Simulation summary

## SrMoF6 (C2/m), under biaxial strain of +1.5% in the (100) plane
r2SCAN results
remark: doubtful: it relaxed to a cell whose proportions differ from the given one's by over 8%
magnetic moment: 0.25 μB/atom

## FePdPt2 (P4/mmm), +0.75% [110] uniaxial strain
r2SCAN results
magnetic moment: 1.16 μB/atom

## FeMnPt3Ni4 (Imm2)
HSE06 results
magnetic moment: 1.33 μB/atom

## Rh3Si (P4/mmm)
r²SCAN+SOC results
magnetic moment: 0.43 μB/atom

## L12 Fe3Pt (Pm-3m), under biaxial strain of -2.4% in the (110) plane
LDA (VWN) results
magnetic moment: 2.07 μB/atom
lab value: unstrained Fe3Pt (Cu3Au (L1_2) type, ordered, Pm-3m): saturation moment per atom 2.2 μB (extrapolated to 0 K, magnetization)

## PdNi2Tl (P4/mmm)
HSE06 results
magnetic moment: 0.44 μB/atom

## W2Mo4CoRu3 (Amm2)
PBEsol results
magnetic moment: 0.18 μB/atom

## SnV3C2Ge2 (Pmm2)
optB88-vdW results
magnetic moment: 0.15 μB/atom

## NaMnSb (P4/nmm)
PBEsol results
remark: not the ground state
magnetic moment: 1.37 μB/atom

## 2H-vanadium(IV) telluride, in the MoTe2 lattice
TM results
magnetic moment: 0.32 μB/atom

## AgMn2GaTe4 (I-42m)
mBJ results
magnetic moment: 0.00 μB/atom

## NiC2N2S2 (C2/m)
LDA+U results
magnetic moment: 0.29 μB/atom

## GdAu2Si2 (I4/mmm)
HSE06 results
magnetic moment: 1.42 μB/atom

## LuNiF6 (R-3)
PBEsol+SOC results
magnetic moment: 0.13 μB/atom

## FeNiSi2 (P4/mmm)
r²SCAN+SOC results
magnetic moment: 0.36 μB/atom

## LaCr2Ge2C (P4/mmm)
rev-vdW-DF2 results
magnetic moment: 0.42 μB/atom

## TaZrCrRu (P4mm)
rev-vdW-DF2 results
magnetic moment: 0.14 μB/atom

## PtNi3 (R-3m), sheared by +4.5% between the [1-100] and [0001] axes
HISS results
remark: doubtful: the cell isn't fully relaxed
magnetic moment: 0.83 μB/atom
lab value: unstrained Ni0.75Pt0.25 (alloy): saturation moment per atom 0.44 μB

## Fe3NiB2 (Fmm2)
HISS results
magnetic moment: 1.40 μB/atom

## TaMoCo6 (P-6m2), in the TaMoRh6 lattice
PBEsol results
magnetic moment: 0.35 μB/atom

## RhAu (Fddd)
OFR2 results
magnetic moment: 0.46 μB/atom

## Cu2CoCrO4 (C2/m), ε_biax = +2.4% in the (001) plane, all other strains zero
PBEsol results
magnetic moment: 0.00 μB/atom

## NiPSe3 (C2/m)
LDA results
remark: not the ground state
magnetic moment: 0.11 μB/atom

## Co3RuAl2 (P4mm)
LDA results
magnetic moment: 0.72 μB/atom